Computed values

When Ba4Mo2SO7 [C2/m, no. 12] is calculated with SOGGA (remark: doubtful: it includes the strain energy of another functional's geometry), the formation energy per atom is -2.28 eV/atom.